* trigonal WSSe (P3m1, no. 156), 2D form, 4 ML: PBE+D3(BJ) ⟨d_NN⟩ 2.453 Å, distance between the outermost atomic planes 21.93 Å, average spacing between adjacent layers 6.203 Å
* monoclinic HfPtS4 (P2/m, no. 10), 2D form, 1L nanosheet: PBE+D3(BJ) ⟨d_NN⟩ 2.447 Å, distance between the outermost atomic planes 2.977 Å, lattice constant a 3.584 Å, b 5.898 Å
* beta-NaFeO2-type zinc germanium dinitride, (100)-oriented surface, 5.4 Å thick film: DFT-PBEsol ⟨d_NN⟩ 1.802 Å, slab thickness between the outermost nuclei 3.863 Å, minimum nearest-neighbour distance 1.763 Å
* Zr (Fm-3m), (111) surface, 10.3 Å film: DFT-PBEsol ⟨d_NN⟩ 3.046 Å, slab thickness between the outermost nuclei 7.495 Å, minimum nearest-neighbour distance 3.046 Å
* monoclinic SnGeS2 (Cm, no. 8), (010)-oriented surface, 7.9 Å thick film: DFT-PBE ⟨d_NN⟩ 2.504 Å, slab thickness between the outermost nuclei 6.425 Å, minimum nearest-neighbour distance 2.420 Å
* Cr2I5Cl, 2D form: DFT-PBE ⟨d_NN⟩ 2.604 Å, distance between the outermost atomic planes 3.255 Å, lattice constant a 6.976 Å, b 11.66 Å, Cl–neighbour distance averaged over the 2 closest atoms 2.395 Å, I–neighbour distance averaged over the 2 closest atoms 2.732 Å
* hexagonal Mn3Sn (P6_3/mmc, no. 194), (0001)-oriented surface, 8.5 Å thick film: DFT-PBEsol ⟨d_NN⟩ 2.516 Å, slab thickness between the outermost nuclei 6.923 Å, minimum nearest-neighbour distance 2.422 Å
* rhombohedral CdHgSSe (R3m, no. 160), (11-20)-oriented surface, 4.2 Å thick film: DFT (LDA) ⟨d_NN⟩ 2.462 Å, slab thickness between the outermost nuclei 2.663 Å, minimum nearest-neighbour distance 2.426 Å
* InGaSe2 (P3m1), sheet, 4 layers: PBE+D3(BJ) ⟨d_NN⟩ 2.571 Å, distance between the outermost atomic planes 29.50 Å, average spacing between adjacent layers 8.129 Å
* orthorhombic InGaS2 (Pmn2_1, no. 31), (100)-oriented surface, 7.5 Å thick film: DFT-PBEsol ⟨d_NN⟩ 2.334 Å, slab thickness between the outermost nuclei 6.187 Å, minimum nearest-neighbour distance 2.224 Å
* Heusler VCo2Sn, (110)-oriented surface, 4.3 Å thick film: DFT-PBE (remark: doubtful) ⟨d_NN⟩ 2.385 Å, slab thickness between the outermost nuclei 2.914 Å, minimum nearest-neighbour distance 2.285 Å
* hexagonal MnTe (manganese monotelluride) (P6_3/mmc, no. 194), (11-20)-oriented surface, 4.0 Å thick film: DFT (LDA) ⟨d_NN⟩ 2.551 Å, slab thickness between the outermost nuclei 2.805 Å, minimum nearest-neighbour distance 2.547 Å